First-principles data

- AlPb3 (Pm-3m): DFT (PBEsol) (remark: doubtful: the cell and its end members may not have kept one structure) energy of mixing from Pb and Al in the Fm-3m structure 176.6 meV/atom